{"compound": "Tl₄Hg₂Cl₃F", "space_group": "#21", "method": "r2SCAN", "remark": "doubtful: the cell and its end members may not have kept one structure", "mixing enthalpy with respect to I4/mmm HgTl₂F₂ and I4/mmm HgTl₂Cl₂ [meV/atom]": 28.14}